Calculated properties

1. diamond cubic Si [Fd-3m], interstitial Cd, in its lowest form at each charge: DD-r2SCAN triply degenerate eigenvalue of the elastic dipole tensor (q = +2, E_F = E_v, > 0 for dilatation of the crystal) 11.9 eV
2. B1 MgO, lead-on-magnesium substitution, global-minimum configuration found for each charge state: HSE06 (remark: not checked against measurements) one third of the trace of the isotropic elastic dipole tensor, Tr(P)/3, in the 0 charge state (positive if the defect expands the lattice) 21.1 eV
3. zinc-blende GaAs [No. 216], magnesium-on-gallium substitution, global-minimum configuration found for each charge state: r²SCAN triply degenerate eigenvalue of the elastic dipole tensor (q = -1, E_F = E_v, > 0 for dilatation of the crystal) 3.1 eV
4. zinc-blende Si0.5Ge0.5 [No. 216], sulfur-on-silicon substitution, chemically ordered alloy, most stable configuration at every charge state: HSE06 (remark: not checked against measurements) triply degenerate eigenvalue of the elastic dipole tensor (q = +2, E_F = E_v, > 0 for dilatation of the crystal) 2.3 eV